First-principles data

Formula; System; Functional; Remark; Energy difference ΔE (two hydroxyls minus intact molecule) [eV]
one H2O molecule incorporated in a-Ga2O3 (intact or as two OH groups); at a site beside a void where it rests at charge 0 as two hydroxyls, with O bonded to Ga at 1.88 Å, Ga at 1.95 Å, and O bonded to Ga at 1.99 Å, Ga at 2.03 Å; HSE06 (relaxed in HSE06); "a learned potential made the glass; not checked against measurements, and a related check on crystals missed; one site in one model; includes a lasting rearrangement of the glass"; -0.39
H2O/2OH defect from one additional water molecule in reduced-density a-InGaZnO4 (5.53 g/cm³); at a site beside a void where it rests at charge 0 as two hydroxyls, with O bonded to Ga at 1.97 Å, Zn at 2.01 Å, and O bonded to Ga at 1.90 Å, Ga at 1.91 Å; DD-PBE0; "a learned potential made the glass; not checked against measurements, and a related check on crystals missed; one site in one model; includes a lasting rearrangement of the glass"; -0.28
one added water molecule (whole or as two hydroxyls) in amorphous Ga-Zn oxide (Ga:Zn = 2:1); at a site beside a void where it rests at charge 0 as two hydroxyls, with O bonded to Ga at 1.87 Å, Zn at 2.12 Å, and O bonded to Ga at 1.92 Å, Zn at 2.05 Å, Zn at 2.16 Å; DD-PBE0; "a learned potential made the glass; not checked against measurements, and a related check on crystals missed; one site in one model; includes a lasting rearrangement of the glass"; -0.28
one added water molecule (whole or as two hydroxyls) in amorphous Ga-Zn oxide (Ga:Zn = 1:5); at a site beside a void where it rests at charge 0 as two hydroxyls, with O bonded to Ga at 1.83 Å, Zn at 1.89 Å, and O bonded to Zn at 1.97 Å, Zn at 2.07 Å; HSE06 hybrid DFT; "a learned potential made the glass; not checked against measurements, and a related check on crystals missed; one site in one model; includes a lasting rearrangement of the glass"; -0.05
incorporated water (one molecule, as H2O or two hydroxyls) in amorphous In-Ga-Zn-O with [In]:[Ga]:[Zn] = 3:1:2; at a site beside a void where it rests at charge 0 as two hydroxyls, with O bonded to Zn at 1.97 Å, Zn at 2.04 Å, In at 2.34 Å, and O bonded to Zn at 1.95 Å, Zn at 2.16 Å, In at 2.28 Å; HSE06 (relaxed in HSE06); "a learned potential made the glass; not checked against measurements, and a related check on crystals missed; one site in one model; includes a lasting rearrangement of the glass"; -0.11
one added water molecule (whole or as two hydroxyls) in amorphous In-Zn oxide (In:Zn = 1:5); at a site beside a void where it rests at charge 0 as two hydroxyls, with O bonded to Zn at 2.05 Å, Zn at 2.06 Å, Zn at 2.21 Å, and O bonded to Zn at 1.95 Å, Zn at 2.01 Å, Zn at 2.05 Å; r2SCAN meta-GGA; "a learned potential made the glass; not checked against measurements, and a related check on crystals missed; one site in one model; includes a lasting rearrangement of the glass"; -0.75
one added water molecule (whole or as two hydroxyls) in amorphous In-Ga oxide (In:Ga = 1:1); at a site beside a void where it rests at charge 0 as two hydroxyls, with O bonded to Ga at 1.86 Å, In at 2.05 Å, and O bonded to In at 2.12 Å, In at 2.17 Å; HISS; "a learned potential made the glass; not checked against measurements, and a related check on crystals missed; one site in one model; includes a lasting rearrangement of the glass"; -0.60
incorporated water (one molecule, as H2O or two hydroxyls) in amorphous In-Ga-Zn-O with [In]:[Ga]:[Zn] = 3:1:1; at a site beside a void where it rests at charge 0 as two hydroxyls, with O bonded to Ga at 1.89 Å, In at 2.23 Å, and O bonded to Ga at 1.97 Å, In at 2.23 Å; r2SCAN meta-GGA; "a learned potential made the glass; not checked against measurements, and a related check on crystals missed; one site in one model"; -0.19
incorporated water (one molecule, as H2O or two hydroxyls) in amorphous In-Ga-Zn-O with [In]:[Ga]:[Zn] = 2:1:1; at a site beside a void where it rests at charge 0 as two hydroxyls, with O bonded to Zn at 2.07 Å, In at 2.16 Å, In at 2.55 Å, and O bonded to Zn at 1.99 Å, In at 2.10 Å; HISS; "a learned potential made the glass; not checked against measurements, and a related check on crystals missed; one site in one model; includes a lasting rearrangement of the glass"; -0.77
incorporated water (one molecule, as H2O or two hydroxyls) in amorphous In-Ga-Zn-O with [In]:[Ga]:[Zn] = 2:1:2; at a site beside a void where it rests at charge 0 as two hydroxyls, with O bonded to In at 2.11 Å, In at 2.22 Å, and O bonded to Ga at 1.85 Å, In at 2.16 Å; HISS; "a learned potential made the glass; not checked against measurements, and a related check on crystals missed; one site in one model"; -0.42
one added water molecule (whole or as two hydroxyls) in amorphous In-Ga oxide (In:Ga = 3:1); at a site beside a void where it rests at charge 0 as two hydroxyls, with O bonded to Ga at 1.85 Å, In at 2.14 Å, and O bonded to In at 2.13 Å, In at 2.63 Å; r2SCAN meta-GGA; "a learned potential made the glass; not checked against measurements, and a related check on crystals missed; one site in one model"; -0.09
one added water molecule (whole or as two hydroxyls) in amorphous In-Zn oxide (In:Zn = 1:3); at a site beside a void where it rests at charge 0 as two hydroxyls, with O bonded to Zn at 2.00 Å, Zn at 2.20 Å, In at 2.30 Å, and O bonded to Zn at 2.04 Å, Zn at 2.15 Å, Zn at 2.19 Å; DD-PBE0; "a learned potential made the glass; not checked against measurements, and a related check on crystals missed; one site in one model; includes a lasting rearrangement of the glass"; -0.09
incorporated water (one molecule, as H2O or two hydroxyls) in amorphous In-Ga-Zn-O with [In]:[Ga]:[Zn] = 5:1:3; at a site beside a void where it rests at charge 0 as two hydroxyls, with O bonded to Zn at 1.93 Å, In at 2.14 Å, and O bonded to In at 2.18 Å, Zn at 2.22 Å, In at 2.25 Å; HSE06 hybrid DFT; "a learned potential made the glass; not checked against measurements, and a related check on crystals missed; one site in one model"; -0.36